First-principles data

Task: estimate the r²SCAN+rVV10 with independent particles and HSE06's gap result for ZrHg3Te2Br6 (R-3m).
Answer: IPA optical dielectric constant 5.38, Abbe number (νd) 9.9, polarization-dependent absorption edge shift 0.06 eV and abs. coeff. (589 nm) 0.00 per μm

Task: estimate the r²SCAN+rVV10 result for IrCa4N3 (P21/m).
Answer: net magnetic moment μ 0.00 μB per atom

Task: estimate the r²SCAN+rVV10 result for TaNiCsSe3 (Cmcm) (spin-unpolarized).
Answer: volumetric mass density 7.02 g/cm^3, cohesive energy per atom 4.62 eV per atom and density of states at the Fermi energy 0.251 per eV per atom

Q: What does r2SCAN give for Ni2PrAs2 (P4/nmm) (remark: 4f levels left out)?
A: The calculated bandgap energy is 0.00 eV.